First-principles data

We ran r²SCAN on BaSrPd2In4 in Amm2 and found that its phonon energy at which the cumulative resistivity at 77 K reaches 50% of its total is 8.8 meV.
We ran r²SCAN on C15 HfW2 in Fd-3m and found that its phonon energy at which the cumulative resistivity at 77 K reaches 50% of its total is 18 meV.
When LaSn in Cmcm is calculated with r²SCAN, the phonon energy at which the cumulative resistivity at 77 K reaches 50% of its total is 10 meV.
When Zr8N5 in P-4m2 is calculated with r²SCAN, the phonon energy at which the cumulative resistivity at 77 K reaches 50% of its total is 18 meV.
When Sc8Te in P-62m, No. 189 is calculated with r²SCAN, the phonon energy at which the cumulative resistivity at 77 K reaches 50% of its total is 13 meV.
We ran PBEsol+SOC on Y3Mg3Pt2Cu in P-62m and found that its phonon energy at which the cumulative resistivity at 77 K reaches 50% of its total is 11 meV.
We ran PBEsol+SOC on Sc4AsTe3 in Cmmm, No. 65 and found that its phonon energy at which the cumulative resistivity at 77 K reaches 50% of its total is 11 meV.
We ran r²SCAN on Th in Fm-3m, No. 225 and found that its phonon energy at which the cumulative resistivity at 77 K reaches 50% of its total is 8.1 meV.
We ran r²SCAN on Zr4AlC2S in P-6m2, No. 187 and found that its phonon energy at which the cumulative resistivity at 77 K reaches 50% of its total is 12 meV.
When La2PtAuAl6 in P4mm is calculated with PBEsol+SOC, the phonon energy at which the cumulative resistivity at 77 K reaches 50% of its total is 11 meV.
When Mg3Pd in P63cm, No. 185 is calculated with r²SCAN, the phonon energy at which the cumulative resistivity at 77 K reaches 50% of its total is 9.3 meV.
When CaPd2P2 in I4/mmm, No. 139 is calculated with r²SCAN, the phonon energy at which the cumulative resistivity at 77 K reaches 50% of its total is 10 meV.